{"formula": "Ge1 Pt4 Si2 Sn1 Zr4", "sg": "Pm", "xc": "hybrid DFT (HSE06)", "D_calc [g/cm³]": 9.826, "average nearest-neighbor distance ⟨dNN⟩ [Å]": 2.628, "length of lattice vector a [Å]": 7.562, "lattice parameter b [Å]": 4.364, "cell parameter along the c axis [Å]": 7.566, "lattice parameter β (conventional cell) [°]": 109.5}
{"formula": "Pt3PdCoNiSi6", "sg": "Pm", "xc": "DFT (r2SCAN)", "D_calc [g/cm³]": 10.12, "average nearest-neighbor distance ⟨dNN⟩ [Å]": 2.366, "length of lattice vector a [Å]": 4.882, "lattice parameter b [Å]": 3.333, "cell parameter along the c axis [Å]": 9.864, "lattice parameter β (conventional cell) [°]": 90.08}